Computed values

| Crystal | Symmetry | Case | Method | Remark | Atomic volume [Å³/atom] |
|---|---|---|---|---|---|
| CoNi3Si4 (cobalt nickel silicide) | Pmc21, no. 26 | - | GFN1-xTB (tight binding) | doubtful: it relaxed to a cell whose proportions differ from the given one's by over 8% | 13.4 |
| PbCsBr2I | P4/mmm, no. 123 | -1.6% uniaxial deformation along [110] | PBEsol | - | 43.3 |
| intermetallic RhAl3 | Pm-3m, no. 221 | -1% uniaxial deformation along [111] | PBE | - | 14.5 |
| Nb2TaCN2 | P3m1, no. 156 | +1% (0001) biaxial strain | PBEsol | - | 11.0 |
| LaAgO2 | P-6m2 | - | SevenNet-0 (machine-learned potential) | - | 18.6 |
| Cs4SeS4 | P-43m | +4.5% biaxial strain in the (111) plane | PBEsol | - | 38.5 |
| olivine-type MnCaGeO4 | - | - | PBE+U | - | 13.9 |
| MnFe2Ni9 | P4/mmm | +1% biaxial strain in the (001) plane | MEAM (force field) | - | 11.4 |
| CuPt-ordered Ga0.5In0.5As | R3m, no. 160 | - | PBEsol+D3 | - | 25.5 |
| InCrO3 | Pna21 | - | MACE-MPA-0 (machine-learned potential) | - | 11.1 |
| Cs2HgBiF6 (cesium mercury bismuth fluoride) | Fm-3m, no. 225 | - | PBEsol | - | 21.9 |
| AlZr2N MAX phase | - | +0.8% (0001) biaxial strain | PET-MAD-S 1.6 (machine-learned potential) | - | 16.6 |